Simulation summary

the reaction CH3C(O)CHC(CH2)O* → CH3CCHC(CH2)O* + O* on Ni/Si-terminated NiSi(010) (axes b < a < c)
functional: rev-vdW-DF2
remark: this method missed its lab check
activation barrier from the adsorbed reactant: 1.31 eV